The (001) surface of Hf2Ag (space group I4/mmm) (5.9 Å film) was studied in SevenNet-l3i5 (machine-learned potential), where its E_surf equals 2.05 J m⁻².
Within DFT (PBE), the (11-20) surface of SrAu2 (space group P6/mmm) (9.6 Å thin film) is found to have an E_surf of 0.70 J m⁻².
The (100) surface of In2Ga3PAs4 (space group I-4m2) (6.1 Å film) was studied in PET-OMat-S (machine-learned potential), where its E_surf equals 0.56 J m⁻².
Within DFT (LDA), the (11-20) surface of ilmenite-type magnesium metasilicate (9.4 Å thin film) is found to have an E_surf of 1.77 J m⁻².
Within CHGNet 0.3.0 (machine-learned potential), the (11-20) surface of Ca2Zn2S3Se (space group P3m1) (8.3 Å thin film) is found to have an E_surf of 0.28 J m⁻².
The (0001) surface of titanium (Ti) (space group P6/mmm) (9.3 Å thin film) was studied in DFT (PBE) (remark: doubtful: it includes the strain energy of another functional's geometry), where its E_surf equals 1.86 J m⁻². In experiments on Ti (phase not stated), the mean surface energy is 1.69 J/m² (solid-vapor, at the melting point).
The (0 1 0) surface of SrPb (space group Cmcm) (12.2 Å thin film) was studied in DFT (PBEsol), where its E_surf equals 0.36 J m⁻².
The (1 1 1) surface of VZn3 (space group Pm-3m) (4.3 Å thin film) was studied in LDA (VWN) (remark: doubtful: it includes the strain energy of another functional's geometry), where its E_surf equals 1.83 J m⁻².
Within DFT (PBEsol), the (1 0 0) surface of ordered Hf0.5Zr0.5N (space group Pmmn) (7.9 Å thin film) is found to have an E_surf of 2.82 J m⁻².
Within WC, the (001) surface of W2Mo (space group I4/mmm) (14.2 Å film) (remark: doubtful: it includes the strain energy of another functional's geometry) is found to have an E_surf of 4.42 J m⁻².
The (11-20) surface of wurtzite CdTe (space group P63mc) (9.4 Å film) was studied in PBE+D3(BJ) (remark: doubtful: it includes the strain energy of another functional's geometry), where its E_surf equals 0.39 J m⁻².
The (0 1 0) surface of BGaAlP3 (space group Imm2) (3.6 Å thin film) was studied in DFT (PBEsol), where its E_surf equals 0.74 J m⁻².
The (11-20) surface of GaAlAsSb (space group P3m1) (6.2 Å film) was studied in MACE-MPA-0 (machine-learned potential), where its E_surf equals 0.42 J m⁻².
The (0001) surface of hexagonal close-packed metallic lead (17.9 Å thin film) was studied in DFT (PBEsol), where its E_surf equals 0.37 J m⁻². In the lab, Pb (fcc, Fm-3m) shows a mean surface energy of 0.6 J/m².
The (1 0 0) surface of LaFeGe3 (space group I4mm) (4.3 Å thin film) was studied in DFT (PBEsol), where its E_surf equals 1.25 J m⁻².
Within DFT (PBE), the (10-10) surface of MgGeN2 (space group R-3m) (3.4 Å film) (remark: doubtful: it includes the strain energy of another functional's geometry) is found to have an E_surf of 2.08 J m⁻².
Within DFT (PBEsol), the (11-20) surface of silicon carbide (SiC) (space group P-6m2) (10.8 Å thin film) (remark: doubtful: it includes the strain energy of another functional's geometry) is found to have an E_surf of 1.96 J m⁻². In experiments on SiC (phase not stated), the mean surface energy is 2.8 J/m² (ceramic).
The (0 0 1) surface of CrB-type ZrNi (8.0 Å thin film) was studied in DFT (r2SCAN) (remark: doubtful: it includes the strain energy of another functional's geometry), where its E_surf equals 2.05 J m⁻².
The (010) surface of TiVSi4 (space group Amm2) (6.9 Å film) was studied in DFT (LDA), where its E_surf equals 2.14 J m⁻².
Within DFT (r2SCAN), the (0 1 0) surface of orthorhombic AIS (8.2 Å thin film) is found to have an E_surf of 0.42 J m⁻².
Within DFT (PBEsol), the (0001) surface of β-germanium(IV) nitride (space group P63/m) (4.6 Å thin film) is found to have an E_surf of 2.23 J m⁻².
Within WC, the (1 0 0) surface of Mg2SnSiN4 (space group I-4) (9.5 Å thin film) (remark: doubtful: it includes the strain energy of another functional's geometry) is found to have an E_surf of 2.94 J m⁻².
The (010) surface of SnSiO4 (space group Cmmm) (12.9 Å film) was studied in DFT (PBE) (remark: doubtful: it includes the strain energy of another functional's geometry), where its E_surf equals 1.01 J m⁻².
The (1 0 0) surface of NiCo2Si6 (space group Immm) (5.7 Å thin film) was studied in DFT (PBEsol), where its E_surf equals 1.91 J m⁻².
Within DFT (r2SCAN), the (0 0 1) surface of HfTiSi (space group Cmcm) (10.7 Å thin film) (remark: doubtful: it includes the strain energy of another functional's geometry) is found to have an E_surf of 1.51 J m⁻².
The (11-20) surface of Cd2Zn3S5 (space group R3m) (5.9 Å film) was studied in AM05, where its E_surf equals 0.44 J m⁻².
The (11-20) surface of SrBiSbO6 (space group P312) (5.4 Å thin film) was studied in PET-OMat-S (machine-learned potential), where its E_surf equals 0.89 J m⁻².
The (3 1 1) surface of bcc tungsten (5.8 Å thin film) was studied in PET-OMAD-S (machine-learned potential), where its E_surf equals 3.92 J m⁻². In experiments on W (Im-3m), the mean surface energy is 2.9 J/m².
The (100) surface of Pt2Pd3 (space group C2/m) (4.0 Å film) was studied in EAM (force field), where its E_surf equals 2.10 J m⁻².
Within PBE+rVV10L, the (10-10) surface of wurtzite zinc(II) oxide (8.4 Å thin film) (remark: doubtful: it includes the strain energy of another functional's geometry) is found to have an E_surf of 1.10 J m⁻².
The (11-20) surface of ordered Ta0.5Nb0.5N (space group P-6m2) (5.9 Å thin film) was studied in DFT (LDA) (remark: doubtful: it includes the strain energy of another functional's geometry), where its E_surf equals 3.24 J m⁻².
Within r²SCAN+D3(BJ), the (10-10) surface of ordered W0.5Mo0.5N (space group P-3m1) (9.8 Å thin film) is found to have an E_surf of 2.55 J m⁻².